Computed values

| formula | space group | system | method | result |
|---|---|---|---|---|
| CoRh2Te4 | - | (001) slab, ~12 Å thick, indexed on the ordered crystal's axes, outermost Te replaced by Se | hybrid DFT (HSE06) | calculated band gap Eg 0.00 eV |
| monoclinic AgSbSe3 (1 0 0) surface | C2/m | t_film = 20.4 Å | MS1 | density of states within about 0.2 eV of the Fermi energy 0.499 states/eV per atom |